Simulation summary

V_O+H near the SiO2/4H-SiC polar-face interfaces, 3.1 Å into the amorphous SiO2 from interface 1, the Si face (0001) of 4H-SiC against SiO2 by TASK (remark: one site in one model; shallow levels aren't counted) => favored charge state with the Fermi energy at the 4H-SiC VBM 1 e, q(EF = EC), 4H-SiC 0.00 e